Computed values

Calculations on Ga$_6$SbAs$_5$ [P31m] with PET-MAD-S 1.6 (machine-learned potential) yield a formation energy per atom of -0.39 eV per atom.
Calculations on Pb substituting for Al (8-fold site) in MnIr2Al3 [P4/mmm] (1 in 12) with LDA yield a DOS near E$_F$ (about ±0.4 eV) of 0.382 states/eV per atom, a spin polarisation near the Fermi level of -23.38 %, a net μ$_{spin}$ per cell of 9.291 Bohr magnetons and a largest local spin magnetic moment μ$_{spin}$ of 2.274 Bohr magnetons.
With r2SCAN, we obtain for the (010) surface of Ba2Pt2In [C2/c] (9.3 Å film) a mean distance to the closest neighbouring atom of 2.839 Å, a slab thickness d between the centres of the outermost atoms of 8.206 Å and a smallest interatomic separation of 2.631 Å.
With r2SCAN+rVV10, we obtain for Ca$_4$Mg [I4/m] a formation energy per atom of -0.01 eV per atom.
With r2SCAN, we obtain for BiNbO$_4$ (bismuth orthoniobate) [P$\bar{1}$] a formation energy per atom of -2.30 eV per atom.
With r2SCAN, we obtain for a manganese dopant on a titanium site (site 1 of 4) in Ti$_8$CN$_4$ [P$\bar{4}$m2] (1 in 16) a ΔE$_{sub}$ of 2.14 eV.
With PBEsol, we obtain for the (010) surface of FeBi2F8 [C2/m] (3.7 Å film) a magnetic moment per atom of 0.36 μB/atom.
With PBEsol, we obtain for a bromine dopant on a sulfur site (site 1 of 3) in BaSbGaS$_4$ [P2$_1$/m] (1 in 16) (remark: doubtful) a net μ$_{spin}$ per cell of 0.333 Bohr magnetons and a largest local spin magnetic moment μ$_{spin}$ of 0.032 Bohr magnetons.
Calculations on neutral nitrogen at an interstitial site in Ca$_2$IrPt$_3$Si$_4$ [P$\bar{4}$m2] (30-atom cell) with PBEsol yield a DOS near E$_F$ (about ±0.4 eV) of 0.355 states/eV per atom.
Calculations on a lead dopant on a silicon site in LaRh$_6$Si$_3$Sb [P$\bar{6}$m2] (1 in 9) with HSE06 yield a ΔE$_{sub}$ of 2.07 eV.
Calculations on the (11-20) surface of MgScS2 [R-3m] (10.8 Å film) with HSEsol yield a DOS near E$_F$ (about ±0.2 eV) of 0.467 states/eV per atom.
With r2SCAN, we obtain for Sn$_4$Si$_9$C [Cm] a ρ of 4.035 g/cm³, a mean distance to the closest neighbouring atom of 2.304 Å, an a-axis length of 17.01 Å, a b-axis lattice constant of 3.916 Å, a unit-cell edge length c of 9.813 Å and a β (conventional cell) of 111.4 deg.
Calculations on a neutral Al-on-La antisite in La2Zn3InAl4 [P-4m2] (30-atom cell, from the pure elements) with HSE06 (remark: doubtful: it includes the strain energy of another functional's geometry) yield a defect formation enthalpy ΔH$_f$ of 3.48 eV.
Calculations on the (110) surface of Nb5Mo3 [P4/mmm] (9.1 Å film) with r2SCAN yield a DOS near E$_F$ (about ±0.2 eV) of 0.875 states/eV per atom.
With HSEsol, we obtain for NiAg$_2$Al$_4$(100) [I4mm] (4.3 Å film) (remark: doubtful: it includes the strain energy of another functional's geometry) a surface formation energy of 1.42 J/m^2.
Calculations on a neutral Sc-on-La antisite in LaScAl2 [Fm-3m] (64-atom cell, from the pure elements) with r2SCAN+SOC yield a defect formation enthalpy ΔH$_f$ of -0.02 eV.